Task: estimate the LAK result for Sr2N in R-3m.
Answer: V/N 30.4 Å³/atom